Calculations on a Ga atom (neighbours O at 1.79, 1.85 and 1.89 Å; H at 1.61 Å; nearest metal Ga at 2.99 Å; 1.61 Å from the defect) at an O vacancy holding one H (charge +1; as H on metal; the missing O was bonded to 1 In, 1 Ga and 2 Zn; nearest metals Ga at 1.9 Å, Zn at 2.3 Å, Zn at 2.4 Å, In at 2.5 Å and Zn at 3.2 Å) in amorphous InGaZnO4 with LAK on r2SCAN geometries (remark: such values missed their lab check; a learned potential made the glass) yield a C_Q (e²qQ/h) of ⁷¹Ga of -15.6 MHz and an electric field gradient asymmetry parameter of 0.77. With HSE06 at r2SCAN's lattice, we obtain for Cl replacing C next to the H interstitial (Cl(C)–H(i)) in 4H-SiC (space group P63mc, no. 186) (4H polytype, charge +2, Cs symmetry, local vibrational mode: the 3rd highest of 3, a bend or wag of H across its bond to Si) (remark: the structure may be metastable in r2SCAN) a mode frequency (harmonic) of 1288 cm^-1.